{"formula": "hydroxylated (101) face of α-cristobalite SiO₂ with 4.9 OH nm⁻² present as single silanols", "case": "band of the O-H stretch of weakly hydrogen-bonded OH bonded to Si (the lower in wavenumber of 2 such; 2 modes per cell) at the reacting site before the step Mo(CO)6 → Mo(CO)5* + CO, 1.6 nm² surface cell", "xc": "r2SCAN+rVV10", "average length of the bonds undergoing the stretching vibration [Å]": 0.968, "longitudinal interatomic force constant (Cartesian IFC) of the bond [eV/Å²]": 47.1, "H···O hydrogen bond distance [Å]": 2.30}